First-principles data

formula & symmetry & system & method & remark & result \\
\hline
MgCdTe$_{2}$ & No. 12 & - & HSE06 hybrid DFT & - & density of states within about 0.2 eV of the Fermi level 0.100 states/eV per atom \\
Zr$_{4}$AsN$_{2}$S & No. 187 & (11-20)-oriented surface, 6.8-Å-thick slab & GGA-PBEsol & - & density of states within about 0.2 eV of the Fermi level 0.521 states/eV per atom \\
CoPtNi$_{2}$Al$_{2}$ & No. 99 & (110)-oriented surface, 6.0-Å-thick slab & SOGGA & - & density of states within about 0.2 eV of the Fermi level 0.864 states/eV per atom; spin polarisation near the Fermi level -30.06 %; largest spin moment on one atom 1.293 μB \\
TiCu$_{2}$Al & No. 225 & - & OFR2 & - & density of states within about 0.2 eV of the Fermi level 0.412 states/eV per atom; mean Fermi velocity 5.134 10⁵ m/s \\
GdTe2 & P4/nmm & (100) surface, 11.0 Å film & GGA-PBEsol & doubtful & density of states within about 0.2 eV of the Fermi level 0.392 states/eV per atom; spin polarisation near the Fermi level 11.13 % \\
Sr6Zn5Al & Cmmm & (100) surface, 8.1 Å film & r2SCAN meta-GGA & - & density of states within about 0.2 eV of the Fermi level 0.893 states/eV per atom \\
Hf2Ru & P4/mmm & (110) surface, 9.1 Å film & HSEsol & - & density of states within about 0.2 eV of the Fermi level 0.491 states/eV per atom \\
Sr$_{2}$Ga$_{3}$ & No. 43 & (100)-oriented surface, 15.6-Å-thick slab & GGA-PBEsol & - & density of states within about 0.2 eV of the Fermi level 0.633 states/eV per atom \\
RuNi$_{3}$Al$_{4}$ & No. 123 & (110)-oriented surface, 8.3-Å-thick slab & HSE06 hybrid DFT & - & density of states within about 0.2 eV of the Fermi level 0.294 states/eV per atom \\
TiVAs & No. 129 & (101)-oriented surface, 9.5-Å-thick slab & DFT-LDA & - & density of states within about 0.2 eV of the Fermi level 1.017 states/eV per atom \\
Mn$_{3}$Ga$_{2}$Al$_{2}$ & - & (100)-oriented film, around 8 Å in thickness, indices relative to the ordered structure's axes, outermost Al exchanged for In & HSE06 hybrid DFT & - & density of states within about 0.2 eV of the Fermi level 0.429 states/eV per atom; spin polarisation near the Fermi level -46.09 %; largest spin moment on one atom 3.824 μB \\
SrAgAl$_{2}$Si & No. 44 & (010)-oriented surface, 8.8-Å-thick slab & HSE06 hybrid DFT & - & density of states within about 0.2 eV of the Fermi level 0.263 states/eV per atom \\